Simulation summary

clean Mo(100) surface after addition of 2.5 S/nm², recoil ejection of Mo from the surface, out-of-plane outward kick to Mo, recoil energy 7.046 eV, surface bonds 9 Mo-Mo and 1 Mo-S, 0.98 Å below the highest atom, 0.79 nm² cell, T 0 K, one MD run / r²SCAN molecular dynamics / force on Mo at 15.13 fs (positive back toward the surface) 3.59 eV/Å / force on Mo at 31.7 fs (positive back toward the surface) 2.63 eV/Å / force on Mo at 47.5 fs (positive back toward the surface) 2.25 eV/Å / force on Mo at 69.68 fs (positive back toward the surface) 1.78 eV/Å / force on Mo at 95.03 fs (positive back toward the surface) 1.31 eV/Å / force on Mo at 124.76 fs (positive back toward the surface) 0.85 eV/Å